Computed values

Formula  System  Functional  Remark  Result
H + MoF5 → HF + MoF4 (abstraction, gas phase)  -  r2SCAN-D4//ωB97X-D3(BJ)  the same calculation in ωB97M-V missed its lab check on transition metals' reaction enthalpies  ΔrH(298 K) -127.6 kJ/mol
the gas-phase reaction Ir(thd)(CO)2 + NH3 → Ir(NH2)(CO)2 + Hthd  thd: 2,2,6,6-tetramethyl-3,5-heptanedionato  ωB97M(2)//PBE0-D3(BJ)  not checked against measurements  ΔH_rxn at 298 K 146.6 kJ/mol